Calculated properties

Within r2SCAN+rVV10, the (010) surface of monoclinic AgSn2Sb3 (space group Cc, monoclinic) (terminated by half a layer of Sn2Sb2 over AgSnSb2) is found to have an out-of-plane displacement of outer tin atoms (positive away from the slab centre) of -1.57 Å and an out-of-plane displacement of outer antimony atoms (positive away from the slab centre) of -0.71 Å.
Within r2SCAN meta-GGA, the (001) surface of BaAg2CuV2O8 (space group P-1) (ending in half a plane of Cu over O, O, Ag, O, V, O and Ba) is found to have an out-of-plane displacement of outer copper atoms (positive away from the slab centre) of -0.61 Å.
The (11-2) surface of monoclinic SrCoF5 (space group C2/c, monoclinic) (terminated by F over F, F and Sr) was studied in r2SCAN+U, where its out-of-plane displacement of outer fluorine atoms (positive away from the slab centre) equals -0.10 Å.
The (010) surface of monoclinic CsUO2(SeO3)Cl (space group P21/c, monoclinic) (terminated by half a layer of Cs over O, Cl, 2 O, USe, O, O, O, O, USe, 2 O, Cl, O, 2 Cs and O) was studied in r2SCAN meta-GGA, where its out-of-plane displacement of outer cesium atoms (positive away from the slab centre) equals -0.59 Å.
The (101) surface of Cu2Sb-type MnAlGe (terminated by Al over Mn) was studied in r2SCAN meta-GGA, where its out-of-plane displacement of outer aluminum atoms (positive away from the slab centre) equals -0.27 Å.
The (101) surface of tetragonal Np2Se5 (space group P42/nmc, tetragonal) (terminated by half a layer of Se over NpSe) was studied in r2SCAN meta-GGA, where its out-of-plane displacement of outer selenium atoms (positive away from the slab centre) equals -0.01 Å.
Within r2SCAN meta-GGA, the (110) surface of orthorhombic PuPt (space group Cmcm, orthorhombic) (terminated by Pt over Pu) is found to have an out-of-plane displacement of outer platinum atoms (positive away from the slab centre) of -0.31 Å.
Within r2SCAN+rVV10, the (110) surface of triclinic PtPS4 (space group P-1, triclinic) (terminated by S over S and S) is found to have an out-of-plane displacement of outer sulfur atoms (positive away from the slab centre) of 0.01 Å.